rev-vdW-DF2 predicts that the elementary step W(CH₃)Br₄* + * → WBr₄* + CH₃* on W(110) (remark: the saddle has no imaginary mode on a rigid slab; a reactant or product has no intact minimum; further bonds break past the saddle) has a length of the breaking W-C bond in the transition state of 2.49 Å and a net Bader charge of the adsorbate at the transition state of -1.47 e.